DFT results

Within HSE06 with spin-orbit coupling where it matters, averaged at 300 K, over all directions, SrZn2As2 in P-3m1 is found to have a mean hole mass in HSE06 of 0.32 mₑ. Within r²SCAN+U, magnesium tantalate in Pc, No. 7 is found to have a shear modulus of 80 GPa and a Young's modulus of 199 GPa.